Calculated properties

Na2CdGeO4 [I-42m]; r²SCAN; magnetic moment: 0.0 Bohr magnetons per atom
SnCdLi₂Se₄ [I4̄2m]; r²SCAN+rVV10; magnetic moment: 0.0 Bohr magnetons per atom
Au₂SiTe₃ [Cc]; HSE06; magnetic moment: 0.0 Bohr magnetons per atom
BaSr2SiO5 [I4/mcm]; HSE06; magnetic moment: 0.0 Bohr magnetons per atom
anilite Cu₇S₄; r²SCAN+rVV10; magnetic moment: 0.0 Bohr magnetons per atom
Zn₂SiS₄ [C222₁]; HSEsol; magnetic moment: 0.0 Bohr magnetons per atom
WTi₇Hf₃MnO₂₄ [P1]; r²SCAN (remark: the magnetic order is undecided); magnetic moment: 0.1 Bohr magnetons per atom
Zr2InCBi [R3m]; r²SCAN; magnetic moment: 0.0 Bohr magnetons per atom
PtMgCl₄ [Cmmm]; r²SCAN; magnetic moment: 0.0 Bohr magnetons per atom
ZnAl2GeAs4 [P-42m]; r²SCAN; magnetic moment: 0.0 Bohr magnetons per atom
PtW₅Ta₃ [P4/nmm]; r²SCAN; magnetic moment: 0.0 Bohr magnetons per atom
thallium indium disulfide [R3̄m]; HSE06; magnetic moment: 0.0 Bohr magnetons per atom
InTl₃O₆ [Ia3̄]; HSE06; magnetic moment: 0.0 Bohr magnetons per atom
Al₅V₂Ge [P4/mmm]; r²SCAN; magnetic moment: 0.0 Bohr magnetons per atom
Ti₆Hf₂N₈Te [I4/mmm]; r²SCAN; magnetic moment: 0.0 Bohr magnetons per atom
Zn5Te4Se [I-4]; HSEsol; magnetic moment: 0.0 Bohr magnetons per atom